Calculated properties

crystal & space group & system & functional & result \\
\hline
BiSc2Se3Br3 & P21/m & - & HSE06 & calculated least direct gap 2.77 eV \\
hexagonal Bi2Ge2Te5 & #164 & - & HSE06 & calculated least direct gap 1.05 eV \\
K2B2S3O13 & C2 & - & HSE06 & calculated least direct gap 7.83 eV \\
CaBeZnAs2 & P3m1 & - & HSE06 & calculated least direct gap 1.95 eV \\
PtBrCl & #2 & - & HSE06+D3 & calculated least direct gap 2.45 eV; density 7.00 g/cm³; energy above competing phases 27 meV/atom \\
ordered ZrI1.5Br1.5 & #189 & no spin & HSEsol & calculated least direct gap 1.17 eV; density 4.43 g/cm³ \\
CoO(OH) & #14 & - & r2SCAN+rVV10 & calculated least direct gap 1.59 eV \\
MoSi2N4 & P63/mmc & - & r2SCAN & calculated least direct gap 2.23 eV \\